Calculated properties

W_Ru at the Σ5(310)[001] STGB in RuAl (CsCl structure), boundary loaded with 1.18 solute atoms per nm² by RPBE (remark: not checked against measurements) → minimum E_seg with respect to an equivalent bulk RuAl site (negative if bound) -1.17 eV